DFT results

alpha-Ga2O3 [R-3c], lithium incorporated on the gallium sublattice by r2SCAN meta-GGA -> Bader charge of the Li atom (defect charge +2) 0.88 e, Bader charge of the Li atom (defect charge 0) 0.89 e, Bader charge of the Li atom (defect charge -2) 0.90 e